Simulation summary

Al3CuPN5 [#4]; a fit to the RPA's screening (on r2SCAN's bands); range-separation parameter μ 1.42 Å⁻¹
BaInGeF [P4/nmm], (001) surface; r2SCAN+rVV10; specific surface energy 0.86 J m⁻²
CuP15(0 1 1) slab [#14]; DFT (r2SCAN); E_vac − E_VBM 5.47 eV
Hf2HgGeTe2 [#194]; r2SCAN+rVV10; ρ_calc 9.28 g/cm3; E_hull (compound itself excluded from the hull) 39 meV atom⁻¹; cohesive energy 4.56 eV per atom; density of states at the Fermi energy 0.21 per eV per atom
Cr2Ti(0 0 1) slab [#129]; DFT (r2SCAN); work function 3.67 eV
AlCaNaTeO6 [#149]; r2SCAN+U, scaled to measurement; Mn²⁺ emission energy (r2SCAN+U) 2.41 eV
Bi3Tl3Au2Ni [#189]; DFT (r2SCAN); modulus of rigidity (G) 17 GPa; elastic modulus (E) 45 GPa
CuLiKPO4 [#145]; DFT (r2SCAN); volume per atom 13.1 Å³/atom
SrZnHf2O6 [R-3], (0001) surface; the study of adsorption in HSE06 (starting from r2SCAN's structures); ΔE_F* (HSE06) 2.50 eV
SnMgCaS4(1 0 -1) slab [#10]; r2SCAN+rVV10; specific surface energy 0.57 J m⁻²
Ba4SiN4 [#218]; r2SCAN+rVV10; computed band gap 1.60 eV
Ba3AgIO7 [Cmcm], (001) surface; DFT (r2SCAN); specific surface energy 0.59 J m⁻²